reactant complex of the gas-phase ligand exchange TiHCpCl2 + AlH3 → TiH2CpCl + AlH2Cl, 2S+1 = 1 by ωB97M-V//ωB97X-D3(BJ) (remark: not checked against measurements) → relative enthalpy at 298 K (vs. separated reactants) -100.9 kJ/mol
reactant complex of the gas-phase reaction MoCp2 + SiH3NHSiH3 → MoH(N(SiH3)2)Cp2, triplet; second reactant: a molecular model of an imide bridge; surface modeled: silicon nitride by PW6B95-D3(BJ)//ωB97X-D3(BJ) (remark: not checked against measurements) → relative enthalpy at 298 K (vs. separated reactants) -26.5 kJ/mol